Computed values

the reaction SiHBr2* → SiBr2* + H* on Si-terminated tetragonal WSi2(112) by rev-vdW-DF2 (remark: not checked against measurements) => reaction energy for separately adsorbed reactants and products -0.37 eV
Ga$_2$O$_3$ in the amorphous state, Ga atom (bonded to 4 O; 3.03 Å from the defect) at an O vacancy holding two H (charge +2; as one H on metal and a hydroxyl; the missing O was bonded to 3 Ga; nearest metals Ga at 1.8 Å, Ga at 1.9 Å, Ga at 2.4 Å, Ga at 3.1 Å and Ga at 3.5 Å) by HSE06 on r²SCAN geometries (remark: such values missed their lab check; a learned potential made the glass; the sign means little, as η is near 1) => C_Q(⁷¹Ga) 18.0 MHz
MgSiO$_3$ in the amorphous state, reaction Si-O + H2O → Si-OH + H-O of one molecule with one Si-O bond, at the bond with the most stable TS found by r²SCAN on r²SCAN+rVV10 geometries (remark: barely checked against measurements; a learned potential made the glass; probably about 0.2 eV too low, to judge by coupled cluster on molecules; the search is unsure in glasses with a metal; the attacked bond doesn't fully break; includes the molecule's move from another atom, where it may react more easily) => activation barrier ΔE‡ referenced to the molecule's most stable precursor state at the bond 0.48 eV
an isolated pair of neutral Ru and In atoms, lowest electronic state found, relative to the separate atoms by scalar-relativistic CCSD(T) (remark: not checked against measurements) => interatomic potential at 0.9 Å 364.6 eV, interatomic potential at 1 Å 233.7 eV, interatomic potential at 1.1 Å 152.9 eV, interatomic potential at 1.2 Å 100.5 eV, interatomic potential at 1.3 Å 65.93 eV, interatomic potential at 1.8 Å 6.043 eV
ZnF2(110), reaction Zn* + F* + HCl(g) → ZnCl* + HF(g) at a top Zn atom (originally bonded to 5 F), 1.65 nm² cell by HSE06-D3(BJ)//r²SCAN+rVV10 (remark: not checked against measurements) => ligand-uptake reaction energy -0.30 eV
nitrogen atom replacing selenium in a free-standing 2H-MoSe$_2$ monolayer by DFT-HSE06 (remark: such sites, shapes and spins missed their lab check) => N_↑ − N_↓ (q = +1) 0.0 μ_B, nearest-neighbour N–Mo distance in charge state +1 1.96 Å, Bader charge of the N atom in charge state +1 -1.15 e, N_↑ − N_↓ (q = 0) 1 μ_B, nearest-neighbour N–Mo distance in charge state 0 1.98 Å, Bader charge of the N atom in charge state 0 -1.15 e
germanium [Fd-3m], Li interstitial at the (111) CTB, net charge +1, measured from its minimum-energy position in the bulk by PBEsol on rescaled r²SCAN geometries (VASP) (remark: not checked against measurements; the reference site may not be converged) => site energy ΔE for 6-fold Ge coordination, 0.0 Å from the central plane of the planar defect -0.103 eV
gas-phase reaction CH3CH2CH2N(CH3)CH3 → CH3CH2CH2 + N(CH3)2 by a collision-limit estimate on ωB97M(2)//PBE0-D3(BJ) with Lindemann falloff (remark: not checked against measurements) => log₁₀ k$_{ub}$ (s⁻¹), upper bound at T = 300 °C and p(N$_2$) = 100 Pa -9.8
titanium(IV) carbide [Fm-3m], Mg incorporated on the Ti sublattice (Mg$_\text{Ti}$) by DFT-r2SCAN (remark: not checked against measurements) => Mg impurity formation energy, referenced to bulk Mg and bulk Ti 4.67 eV
hydroxylated α-Al$_2$O$_3$(0001) (15.3 bridging OH/nm²), gain peak (mostly the rock of CH3 bonded to N) in the infrared difference spectrum (after less before, reacting groups only, field normal to the surface, 20 cm-1 line width) of the step O-H* + SiMe2(NMe2)2 → O-SiMe2(NMe2)* + HNMe2, cell covering 1.4 square nanometres by r²SCAN+rVV10 (remark: not checked against measurements; the product may have lower forms) => gain in integrated IR intensity per cell, taken as that of one line of matching height 4.7 km/mol
reaction Ru(Me-amd)2* → Ru(CH3NC(CH3)NCH2)(Me-amd)* + H* on Ru(0001), Me-amd: N,N'-dimethylacetamidinate by r²SCAN+rVV10//rev-vdW-DF2 (remark: the same calculation in rev-vdW-DF2 missed its lab check) => forward barrier E$_a$,fwd, referenced to the adsorbed reactant 0.45 eV
undercoordinated Si atom with three O neighbours near the interface in model 2 of SiO$_2$ on Si(001), 2.6 Å into the amorphous SiO2 from interface 1, total charge 0, reaction: Si-H → bare Si + H on a nearby anion by HSE06 + transition-state theory with a kT/h prefactor (remark: one path at one site in one model; this method missed its lab check) => decadic logarithm of the forward rate constant in 1/s, corrected for zero-point energy, at 125 °C -31.7, decadic logarithm of the forward rate constant in 1/s, corrected for zero-point energy, at 400 °C -13.3